CH3C(CH2)(CH3)N_ad on N-term. ε-TaN(10-11) was studied in rev-vdW-DF2, where its d(C_ads–Ta_surf), shortest equals 2.25 Å, its d(N_ads–Ta_surf), shortest equals 2.17 Å, its length of the longest C-C bond within the adsorbed species equals 1.57 Å and its d_C–N of the adsorbed species equals 1.52 Å.